Calculated properties

Crystal	Case	Functional	Remark	Result
Ge–O bond cleavage in GeF3-OSiH3 (a cluster model of SiGe oxide) by aqueous HF2⁻	3 additional explicit water molecules, 1 M etchant, associative mechanism	ωB97M-V/C-PCM//B3LYP-D4	this method missed its lab check; the change with temperature is unreliable	lg(k/s⁻¹) per bond from Eyring theory at 80 °C and c(etchant) = 1 mol/L 6.2
aqueous cleavage of the Si-O bond of SiF3-OAl(OH)3⁻ (a cluster model of a silicate of Al) by HF with H3O⁺	3 extra explicit H2O, [preassociated etchant] = 1 M, associative mechanism	r²SCAN-D4/SMD//B3LYP-D4	this method missed its lab check; the change with temperature is unreliable; the metal has fewer neighbors than in many solids, so may react far more easily than its film; the metal may hold too few waters; forms with a further bridge, which can be much lower, were left out	log10 of the Eyring rate constant per bond (s⁻¹) at 80 °C and 1 M preassociated etchant 6.8
aqueous cleavage of the Si-Si bond of SiF3-SiH2BH3⁻ (a cluster model of boron-doped silicon) by F⁻	3 additional explicit water molecules, 1 M etchant, associative mechanism	r²SCAN-D4/SMD//B3LYP-D4	this method missed its lab check; the change with temperature is unreliable; continuum solvation is poor at so high a charge; a lower path may exist	lg(k/s⁻¹) per bond from Eyring theory at 80 °C and c(etchant) = 1 mol/L -4.9
water attack on the SiN_x model cluster SiF3-N(SiH3)2 in the aqueous phase with rupture of the Si–N bond	associative mechanism, in pure water, 6 extra water molecules treated explicitly	PBE0-D3(BJ)/SMD//B3LYP-D4	this method missed its lab check; the change with temperature is unreliable; the vibrations don't confirm a saddle; ωB97M-V's Si-N barriers are far below those from measured etch rates	decadic logarithm of the Eyring–Polanyi rate per bond in s⁻¹ at 80 °C in neat water 5.7; decadic logarithm of the Eyring–Polanyi rate per bond in s⁻¹ at 160 °C in neat water 5.5
Si–N bond cleavage by aqueous H2PO4⁻ in the silicon nitride cluster model Si(NH2)(OH)2-NH2	3 additional explicit water molecules, 1 M etchant, associative mechanism	r²SCAN-D4/SMD//B3LYP-D4	this method missed its lab check; the change with temperature is unreliable; ωB97M-V's Si-N barriers are far below those from measured etch rates	lg(k/s⁻¹) per bond from Eyring theory at 80 °C and c(etchant) = 1 mol/L 8.8; lg(k/s⁻¹) per bond from Eyring theory at 160 °C and c(etchant) = 1 mol/L 7.8
hydrolytic cleavage of the indium–phosphorus bond of the InP model compound In(OH)2(H2O)-PH2 facilitated by aqueous NH3	3 additional explicit water molecules, 1 M etchant, hydrolysis	PBE0-D3(BJ)/SMD//B3LYP-D4	this method missed its lab check; the metal has fewer neighbors than in many solids, so may react far more easily than its film; the metal may hold too few waters; ωB97M-V's barriers on metals are below measured ones	lg(k/s⁻¹) per bond from Eyring theory at 25 °C and c(etchant) = 1 mol/L -4.0
aqueous cleavage of the Si-O bond of SiH(SiH3)2-OH (a cluster model of silicon) by water (helped by H3PO4)	3 additional explicit water molecules, 1 M etchant, associative mechanism	r²SCAN-D4/SMD//B3LYP-D4	this method missed its lab check; the change with temperature is unreliable	lg(k/s⁻¹) per bond from Eyring theory at 80 °C and c(etchant) = 1 mol/L 1.8; lg(k/s⁻¹) per bond from Eyring theory at 160 °C and c(etchant) = 1 mol/L 2.0
aqueous cleavage of the Si-B bond of SiF3-BH3⁻ (a cluster model of boron-doped silicon) by HF	3 additional explicit water molecules, 1 M etchant, associative mechanism	ωB97M-V/C-PCM//B3LYP-D4	this method missed its lab check; the change with temperature is unreliable	lg(k/s⁻¹) per bond from Eyring theory at 80 °C and c(etchant) = 1 mol/L -6.9
the aqueous cleavage of the In-N bond of In(OH)2(H2O)-NHIn(OH)2(H2O) (a cluster model of InN) by OH⁻	3 further explicit waters, etchant at 1 mol/L, hydrolysis	ωB97M-V/SMD//B3LYP-D4	this method missed its lab check; the change with temperature is unreliable; the metal has fewer neighbors than in many solids, so may react far more easily than its film; the metal may hold too few waters; ωB97M-V's barriers on metals are below measured ones; forms with a further bridge, which can be much lower, were left out	lg(k/s⁻¹) per bond from Eyring theory at 80 °C and c(etchant) = 1 mol/L 3.9
Zr-N bond-breaking reaction in wet etching of an oxidized zirconium nitride surface (modeled as the cluster Zr(OH)3-NHZr(OH)3) by aqueous HF2⁻	microsolvated by 3 extra waters, 1 mol/L etchant, metal binds the entering ligand first	PBE0-D3(BJ)/SMD//B3LYP-D4	this method missed its lab check; the change with temperature is unreliable; the metal has fewer neighbors than in many solids, so may react far more easily than its film; the metal may hold too few waters; ωB97M-V's barriers on metals are below measured ones; forms with a further bridge, which can be much lower, were left out	lg(k/s⁻¹) per bond from Eyring theory at 80 °C and c(etchant) = 1 mol/L 3.8
aqueous cleavage of the Si-O bond of Si(OH)3-OB(OH)2 (a cluster model of borosilicate glass) by HF with HCl	3 extra explicit H2O, [preassociated etchant] = 1 M, associative mechanism	r²SCAN-D4/SMD//B3LYP-D4	this method missed its lab check; the change with temperature is unreliable	log10 of the Eyring rate constant per bond (s⁻¹) at 80 °C and 1 M preassociated etchant 4.2
Si-Si bond cleavage in SiH2(SiH3)-SiH3 (a cluster model of silicon) by OH⁻ in aqueous solution	6 additional explicit water molecules, 1 M etchant, associative mechanism	ωB97M-V/C-PCM//B3LYP-D4	this method missed its lab check; the change with temperature is unreliable	lg(k/s⁻¹) per bond from Eyring theory at 80 °C and c(etchant) = 1 mol/L 3.0
the aqueous cleavage of the Ge-Si bond of Ge(OH)3-SiH3 (a cluster model of SiGe) by NH2O⁻	3 further explicit waters, etchant at 1 mol/L, associative path	PBE0-D3(BJ)/SMD//B3LYP-D4	this method missed its lab check; the change with temperature is unreliable; B3LYP-D4 and ωB97M-V disagree, so the saddle may be misplaced; ωB97M-V's barriers for Ge and SiGe are far above those from measured etch rates	lg(k/s⁻¹) per bond from Eyring theory at 80 °C and c(etchant) = 1 mol/L -3.0
the aqueous oxidation of the Ge-Ge bond of GeH(GeH3)2-GeH3 (a cluster model of germanium) by H2SO5	3 further explicit waters, etchant at 1 mol/L, its parts already together, one-step oxidation	r²SCAN-D4/SMD//B3LYP-D4	this method missed its lab check; the change with temperature is unreliable; B3LYP-D4 and ωB97M-V disagree, so the saddle may be misplaced; ωB97M-V's barriers for Ge and SiGe are far above those from measured etch rates	log10 of the Eyring rate constant per bond (s⁻¹) at 80 °C and 1 M preassociated etchant -0.8; log10 of the Eyring rate constant per bond (s⁻¹) at 130 °C and 1 M preassociated etchant -0.2
cleavage of the Si–Br bond in Si(SiH3)3–Br (a cluster model of halogen-etched silicon) by HF in aqueous solution	6 additional explicit water molecules, 1 M etchant, associative mechanism	PBE0-D3(BJ)/SMD//B3LYP-D4	this method missed its lab check; the change with temperature is unreliable; rough, as its top isn't a saddle	lg(k/s⁻¹) per bond from Eyring theory at 80 °C and c(etchant) = 1 mol/L 5.9
HF-mediated In–P bond scission in the InP model cluster In(OH)2(H2O)-PH2 in water	microsolvated by 4 extra waters, 1 mol/L etchant, metal binds the entering ligand first	PBE0-D3(BJ)/SMD//B3LYP-D4	this method missed its lab check; the change with temperature is unreliable; the metal has fewer neighbors than in many solids, so may react far more easily than its film; the metal may hold too few waters; ωB97M-V's barriers on metals are below measured ones	lg(k/s⁻¹) per bond from Eyring theory at 80 °C and c(etchant) = 1 mol/L 1.6
aqueous-phase Si–N bond scission by F⁻/NH4⁺ in the SiN_x model cluster Si(OH)2F-NHSiH3	3 extra explicit H2O, [preassociated etchant] = 1 M, associative mechanism	r²SCAN-D4/SMD//B3LYP-D4	this method missed its lab check; the change with temperature is unreliable; ωB97M-V's Si-N barriers are far below those from measured etch rates	log10 of the Eyring rate constant per bond (s⁻¹) at 80 °C and 1 M preassociated etchant 8.1
aqueous cleavage of the Si-O bond of SiH(SiH3)2-OH (a cluster model of silicon) by F⁻	3 additional explicit water molecules, 1 M etchant, associative mechanism	PBE0-D3(BJ)/SMD//B3LYP-D4	this method missed its lab check; rough, as its top isn't a saddle	lg(k/s⁻¹) per bond from Eyring theory at 25 °C and c(etchant) = 1 mol/L -3.0
wet-chemical oxidation of the germanium–silicon bond in Ge(OH)F2–SiH3 (SiGe cluster model) by aqueous peracetic acid	3 extra explicit H2O, [etchant] = 1 M, multistep oxidation pathway	ωB97M-V/C-PCM//B3LYP-D4	this method missed its lab check; the change with temperature is unreliable; B3LYP-D4 and ωB97M-V disagree, so the saddle may be misplaced; ωB97M-V's barriers for Ge and SiGe are far above those from measured etch rates	lg(k/s⁻¹) per bond from Eyring theory at 80 °C and c(etchant) = 1 mol/L 3.1
H3PO4-mediated Zr–O bond scission in the ZrO2 model cluster Zr(OH)3-OZr(OH)3 in water	microsolvated by 6 extra waters, 1 mol/L etchant, metal binds the entering ligand first	ωB97M-V/C-PCM//B3LYP-D4	this method missed its lab check; the change with temperature is unreliable; the metal has fewer neighbors than in many solids, so may react far more easily than its film; the metal may hold too few waters; ωB97M-V's barriers on metals are below measured ones; forms with a further bridge, which can be much lower, were left out	lg(k/s⁻¹) per bond from Eyring theory at 80 °C and c(etchant) = 1 mol/L 0.6; lg(k/s⁻¹) per bond from Eyring theory at 160 °C and c(etchant) = 1 mol/L 3.0
the aqueous cleavage of the Si-O bond of Si(OH)3-OGa(OH)2(H2O) (a cluster model of a silicate of Ga) by HF2⁻	3 further explicit waters, etchant at 1 mol/L, associative path	r²SCAN-D4/SMD//B3LYP-D4	this method missed its lab check; the change with temperature is unreliable; the metal has fewer neighbors than in many solids, so may react far more easily than its film; the metal may hold too few waters; forms with a further bridge, which can be much lower, were left out	lg(k/s⁻¹) per bond from Eyring theory at 80 °C and c(etchant) = 1 mol/L 6.0
cleavage of the Ti–O bond by aqueous HF2⁻ in the Ti(OH)3-OTi(OH)3 cluster model of TiO2	microsolvated by 2 extra waters, 1 mol/L etchant, metal binds the entering ligand first	LC-ωPBE-D3(BJ)/SMD//B3LYP-D4	this method missed its lab check; the change with temperature is unreliable; the metal has fewer neighbors than in many solids, so may react far more easily than its film; the metal may hold too few waters; ωB97M-V's barriers on metals are below measured ones; forms with a further bridge, which can be much lower, were left out	lg(k/s⁻¹) per bond from Eyring theory at 80 °C and c(etchant) = 1 mol/L 6.5
H3PO4-mediated Hf–O bond scission in the HfO2 model cluster HfF3-OHf(OH)3 in water	microsolvated by 3 extra waters, 1 mol/L etchant, metal binds the entering ligand first	ωB97M-V/C-PCM//B3LYP-D4	this method missed its lab check; the change with temperature is unreliable; the metal has fewer neighbors than in many solids, so may react far more easily than its film; the metal may hold too few waters; ωB97M-V's barriers on metals are below measured ones; forms with a further bridge, which can be much lower, were left out	lg(k/s⁻¹) per bond from Eyring theory at 80 °C and c(etchant) = 1 mol/L 3.5; lg(k/s⁻¹) per bond from Eyring theory at 160 °C and c(etchant) = 1 mol/L 5.1
HBr-mediated Zn–Se bond scission in the ZnSe model cluster Zn(OH)(H2O)2-SeH in water	3 extra explicit H2O, [preassociated etchant] = 1 M, via initial coordination of the entering group to the metal	ωB97M-V/C-PCM//B3LYP-D4	this method missed its lab check; the change with temperature is unreliable; the metal has fewer neighbors than in many solids, so may react far more easily than its film; the metal may hold too few waters; ωB97M-V's barriers on metals are below measured ones	log10 of the Eyring rate constant per bond (s⁻¹) at 80 °C and 1 M preassociated etchant 6.1
cleavage of the Si–C bond in Si(OSiH3)2(OH)-CH3, a molecular model of low-k organosilicate glass, by the NH2O⁻ ion in water	3 additional explicit water molecules, 1 M etchant, associative mechanism	r²SCAN-D4/SMD//B3LYP-D4	this method missed its lab check; the change with temperature is unreliable; B3LYP-D4 and ωB97M-V disagree, so the saddle may be misplaced	lg(k/s⁻¹) per bond from Eyring theory at 80 °C and c(etchant) = 1 mol/L -7.8
the aqueous cleavage of the Si-O bond of Si(OSiH3)2(O⁻)-OSiH3 (a cluster model of SiO2 in an alkali) by HF	3 further explicit waters, etchant at 1 mol/L, associative path	PBE0-D3(BJ)/SMD//B3LYP-D4	this method missed its lab check; the change with temperature is unreliable	lg(k/s⁻¹) per bond from Eyring theory at 80 °C and c(etchant) = 1 mol/L 4.6
aqueous-phase reaction SiH3-SiH3 + OH⁻ (Si–Si cleavage, Si cluster model)	no added explicit water, 1 mol L⁻¹ etchant, associative reaction path	DLPNO-CCSD(T)/CBS//B3LYP-D4 plus ωB97M-V/SMD solvation	this method missed its lab check; the change with temperature is unreliable; the vibrations don't confirm a saddle; with so few waters the barrier may be far off	lg(k/s⁻¹) per bond from Eyring theory at 80 °C and c(etchant) = 1 mol/L 7.4
oxidation of the Ge–Se bond in the GeSe cluster model GeH2(OH)-SeGeH3 by H2O2 in aqueous solution	3 extra explicit H2O, [etchant] = 1 M, multistep oxidation pathway	r²SCAN-D4/SMD//B3LYP-D4	this method missed its lab check; the change with temperature is unreliable; B3LYP-D4 and ωB97M-V disagree, so the saddle may be misplaced	lg(k/s⁻¹) per bond from Eyring theory at 80 °C and c(etchant) = 1 mol/L 0.8
the aqueous cleavage of the Ta-O bond of TaO(OH)2-OTaO(OH)2 (a cluster model of Ta2O5) by F⁻	6 further explicit waters, etchant at 1 mol/L, a path on which the metal first binds the new group	LC-ωPBE-D3(BJ)/SMD//B3LYP-D4	this method missed its lab check; the change with temperature is unreliable; the metal has fewer neighbors than in many solids, so may react far more easily than its film; the metal may hold too few waters; ωB97M-V's barriers on metals are below measured ones; forms with a further bridge, which can be much lower, were left out	lg(k/s⁻¹) per bond from Eyring theory at 80 °C and c(etchant) = 1 mol/L 4.6
aqueous cleavage of the Ge-Ge bond of GeH3-GeH3 (a cluster model of germanium) by OH⁻ with N(CH3)4⁺	3 additional explicit water molecules, 1 M preassociated etchant, direct pathway without adduct formation	LC-ωPBE-D3(BJ)/SMD//B3LYP-D4	this method missed its lab check; the change with temperature is unreliable; a structure keeps a stray imaginary mode; ωB97M-V's barriers for Ge and SiGe are far above those from measured etch rates	log10 of the Eyring rate constant per bond (s⁻¹) at 80 °C and 1 M preassociated etchant -4.3
aqueous cleavage of the Si-O bond of Si(OSiH3)2(O⁻)-OSiH3 (a cluster model of SiO2 in an alkali) by water (helped by H3PO4)	3 additional explicit water molecules, 1 M etchant, associative mechanism	r²SCAN-D4/SMD//B3LYP-D4	this method missed its lab check; the change with temperature is unreliable	lg(k/s⁻¹) per bond from Eyring theory at 80 °C and c(etchant) = 1 mol/L 4.6; lg(k/s⁻¹) per bond from Eyring theory at 160 °C and c(etchant) = 1 mol/L 5.9
wet-etch step in which aqueous H3PO4 breaks the Ge-O bond of GeH(GeH3)2-OH (a cluster representing germanium)	3 additional explicit water molecules, 1 M etchant, associative mechanism	PBE0-D3(BJ)/SMD//B3LYP-D4	this method missed its lab check; the change with temperature is unreliable; rough, as its top isn't a saddle	lg(k/s⁻¹) per bond from Eyring theory at 80 °C and c(etchant) = 1 mol/L 3.9